Computed values

When tetragonal BaSe2S in P-421m is calculated with PBEsol+D3(BJ), the reciprocal of the direction-averaged inverse hole effective mass is 0.688 mₑ. We ran hybrid DFT (HSE06) on monoclinic Al4SeS3Te2 in Cm and found that its reciprocal of the direction-averaged inverse hole effective mass is 1.712 mₑ and its enthalpy of mixing ΔH_mix from the I41md end members Al2Se2Te and Al2S2Te is 1.145 meV per atom. When Ba2MgBi2 in Cmc21 is calculated with MS-PBEl, the reciprocal of the direction-averaged inverse hole effective mass is 0.213 mₑ. We ran r²SCAN+D4 on monoclinic BiSbSeTe2 in Cm and found that its reciprocal of the direction-averaged inverse hole effective mass is 0.140 mₑ. We ran vdW-DF-cx on a 2D sheet of rhombohedral chromium(III) chloride (2 ML) and found that its reciprocal of the direction-averaged inverse hole effective mass is 2.631 mₑ and its highest spin magnetic moment among all atomic sites is 2.955 μB. When orthorhombic Cd4OSe3 in Pmn21 is calculated with DFT (r2SCAN), the reciprocal of the direction-averaged inverse hole effective mass is 0.246 mₑ. When tetragonal Pb4SnS5 (lead tin sulfide) in I4/m is calculated with DFT (r2SCAN), the reciprocal of the direction-averaged inverse hole effective mass is 0.124 mₑ. We ran DFT (LDA) on monoclinic SrGeN2 in P21/c (remark: doubtful) and found that its reciprocal of the direction-averaged inverse hole effective mass is 1.907 mₑ. When Bi2InO4F in C2/m is calculated with SG4, the reciprocal of the direction-averaged inverse hole effective mass is 1.563 mₑ. We ran DFT (PBEsol) on Zn2HfSnO6 in P21/c and found that its reciprocal of the direction-averaged inverse hole effective mass is 1.416 mₑ. When a 2D sheet of monoclinic Ga6Se5S in Cm (1L) is calculated with HSE06+D3(BJ) (remark: doubtful), the reciprocal of the direction-averaged inverse hole effective mass is 2.929 mₑ. We ran hybrid DFT (HSE06) on orthorhombic ordered Cd0.25Mg0.75Te in Pmm2 and found that its reciprocal of the direction-averaged inverse hole effective mass is 0.386 mₑ. When monoclinic Mg2Zn3CdSe4Te2 in Cm is calculated with DFT (PBEsol), the reciprocal of the direction-averaged inverse hole effective mass is 0.294 mₑ and the enthalpy of mixing ΔH_mix from the Cmc21 end members MgZn2Se2Te and MgCd2Se2Te is 9.586 meV per atom. We ran hybrid DFT (HSE06) on a sheet of V2MnBr6 in C2/m (1 layer) (remark: not the ground state; doubtful) and found that its reciprocal of the direction-averaged inverse hole effective mass is 5.979 mₑ. We ran DFT (PBEsol) on tetragonal LaScV2O8 (lanthanum scandium vanadium oxide) in I-4m2 (remark: doubtful) and found that its reciprocal of the direction-averaged inverse hole effective mass is 1.412 mₑ. When a 2D sheet of monoclinic ordered WSe0.5Te1.5 in P2/m (4 ML) is calculated with rev-vdW-DF2, the reciprocal of the direction-averaged inverse hole effective mass is 1.381 mₑ. We ran OFR2 on SrCaAs2P4 in P1 and found that its reciprocal of the direction-averaged inverse hole effective mass is 0.444 mₑ and its enthalpy of mixing ΔH_mix from the P-1 end members CaAsP2 and SrAsP2 is 6.719 meV per atom. We ran DFT (PBEsol) on monoclinic Ba2Bi2O2Te3 in C2/m (remark: doubtful) and found that its reciprocal of the direction-averaged inverse hole effective mass is 0.315 mₑ. We ran AM05 on tetragonal SrCaCu4O4 (strontium calcium copper oxide) in I-4m2 and found that its reciprocal of the direction-averaged inverse hole effective mass is 0.671 mₑ. When a sheet of Ga2Te5 in Cmc21 (1 layer) is calculated with rVV10, the reciprocal of the direction-averaged inverse hole effective mass is 0.457 mₑ. When orthorhombic SrSiO3 (strontium metasilicate) in Pna21 is calculated with optB86b-vdW (remark: doubtful), the reciprocal of the direction-averaged inverse hole effective mass is 5.610 mₑ. When cubic intermetallic LiZrRhSn in F-43m is calculated with DFT (r2SCAN) (remark: doubtful), the reciprocal of the direction-averaged inverse hole effective mass is 0.902 mₑ. We ran hybrid DFT (HSE06) on orthorhombic MgZn3S2Se2 in Pmm2 and found that its reciprocal of the direction-averaged inverse hole effective mass is 0.453 mₑ. When monoclinic GaAl2In2BP6 in Cm is calculated with DFT (r2SCAN), the reciprocal of the direction-averaged inverse hole effective mass is 0.335 mₑ.